Simulation summary

## indium nitride, Mo(In), 1 in every 18 substituted
r2SCAN meta-GGA results
substitution energy: 0.66 eV

## orthorhombic lanthanum palladium gold antimonide La2Pd4AuSb3 (C222, no. 21), Bi(Sb) (4-fold site), 1 in every 9 substituted
HSE06 hybrid DFT results
substitution energy: 0.56 eV

## monoclinic Mg-Hf-Ir compound MgHf5Ir6 (C2/m, no. 12), Pt(Ir) (next to 6 Hf, 4 Ir and 2 Mg), 1 in every 12 substituted
HSE06 hybrid DFT results
substitution energy: 0.22 eV

## orthorhombic beryllium zinc sulfide BeZnS2 (Pna21, no. 33), Sb(Zn), 1 in every 8 substituted
DFT (PBEsol) results
substitution energy: 3.67 eV

## orthorhombic scandium copper silicide ScCu2Si (Cmcm, no. 63), Sn(Si), 1 in every 8 substituted
r2SCAN meta-GGA results
substitution energy: 0.90 eV

## trigonal tantalum tungsten vanadium sulfide Ta2WVS8 (P3m1, no. 156), As(S) (site 6 of 8), 1 in every 24 substituted
SevenNet-0 (machine-learned potential) results
remark: doubtful: it includes the strain energy of another functional's geometry
substitution energy: 1.20 eV

## tetragonal Ga2Se2Te (I41md, no. 109), Bi(Te), 1 in every 6 substituted
DFT-LDA results
remark: doubtful: it includes the strain energy of another functional's geometry
substitution energy: 1.28 eV

## rhombohedral calcium nickel oxide Ca4NiO6 (R-3c, no. 167), Pt(Ni), 1 in every 4 substituted
HSE06 hybrid DFT results
remark: doubtful: it includes the strain energy of another functional's geometry
substitution energy: 0.33 eV